Simulation summary

Calculations on P on C's site next to interstitial C in 4H-SiC (space group P63mc) (4H polytype, charge -1, C1 symmetry) with DFT-r2SCAN yield a C-C bond distance at the defect site of 1.465 Å and a net spin magnetic moment of 0 Bohr magnetons.

With HSE06 at r²SCAN's lattice, we obtain for a carbon–carbon defect pair (C_O–C_O) in monoclinic hafnium oxide (q = -1, at one 4-coordinate O site and one 3-coordinate O site, point group C1) a C-C bond distance at the defect site of 1.471 Å.